Simulation summary

formula, space group, functional, volume [Å³ per atom]
Al23VTe12S24, P1, DFT-r2SCAN, 25.9
GeSeS, Pmmn, DFT-r2SCAN, 25.0
KNbO2, R-3m, DFT-r2SCAN, 12.9
Dy(IO3)3, P21/c, DFT-r2SCAN, 15.2